Q: What does DFT (PBEsol) give for Al4AsB2P5 (P3m1)?
A: The computed band gap E_g is 0.46 eV.

Q: What does PBEsol0 give for ordered Zr0.5Ti0.5S2 (P-3m1) (-2.25% biaxial strain in the (0001) plane)?
A: The computed band gap E_g is 1.51 eV.

Q: What does HSE03 give for PbRh2SiY2 (Imma)?
A: The computed band gap E_g is 0.00 eV.

Task: estimate the hybrid DFT (HSE06) result for HfO4Sn (Cmmm) (at 7.5 GPa).
Answer: computed band gap E_g 4.43 eV

Task: estimate the HSEsol+SOC result for ordered Cd0.25Hg0.75O (Pm) (+1% biaxial strain in the (010) plane).
Answer: computed band gap E_g 1.24 eV

Task: estimate the MS2 result for S5SeZn6 (P31m).
Answer: computed band gap E_g 2.41 eV

Task: estimate the DD-PBE0 result for ordered AuAlSe0.5S1.5 (Cm) (on the lattice of Au2Ga2SeS3).
Answer: computed band gap E_g 3.30 eV

Q: What does hybrid DFT (HSE06) give for SrZn5 (P6/mmm)?
A: The computed band gap E_g is 0.00 eV.